Calculated properties

Calculations on maricite sodium iron phosphate with r²SCAN+U yield a rms displacement at 298 K (P, a) of 0.069 Å, a rms displacement at 298 K (P, b) of 0.071 Å, a rms displacement at 298 K (P, c) of 0.066 Å, a rms displacement at 298 K (O, a) of 0.092 Å, a rms displacement at 298 K (O, b) of 0.093 Å and a rms displacement at 298 K (O, c) of 0.085 Å.